DFT results

We ran DFT-HSE06 on MoW2Se4S2 [P3m1] and found that its calculated E_g is 1.13 eV.
We ran DFT-r2SCAN on GaCo2Dy6 [Immm] and found that its Dy 5d electron count per atom (filled states) is 2.1, its Dy 5d-band center vs. E_F (occupied states) is -1.53 eV, its Co 3d electron count per atom (filled states) is 7.9, its Co 3d-band center vs. E_F (occupied states) is -1.67 eV, its Ga 4s electron count per atom (filled states) is 1.2 and its Ga 4s-band center vs. E_F (occupied states) is -6.21 eV.
We ran DFT-r2SCAN on ZnPdIrHf [I-4m2] and found that its imaginary dielectric function ε_2 (interband only) at 3 eV is 13 and its imaginary dielectric function ε_2 (interband only) at 5 eV is 12.
When MnCuSeS [R3m] is calculated with DFT-r2SCAN, the largest spin magnetic moment in an atom-centered sphere is 4.00 μB.